amorphous MoO₃ slab model of molybdenum native oxide with 4.1 OH/nm² compared to an amorphous SiO₂ slab with 4.1 OH/nm², initial uptake of HfCl4 after the inhibitor butanethiol (100 Pa; a layer with a one-molecule gap in each cell wherever it stays), under 10 Pa of precursor
functional: transition-state theory on rev-vdW-DF2//r2SCAN+rVV10 (no better than guessing on published processes)
remark: this method missed its lab check on sticking probabilities; first steps on ideal surfaces, not a film's selectivity; one patch of a glass that a learned potential made; the slab has a lower form; this approach missed its lab check on selectivity
lg of the uptake rate on surface-oxidised Mo relative to that on SiO₂, at 150 °C: -0.1
lg of the uptake rate on surface-oxidised Mo relative to that on SiO₂, at 250 °C: 0.0
lg of the uptake rate on surface-oxidised Mo relative to that on SiO₂, at 350 °C: 0.2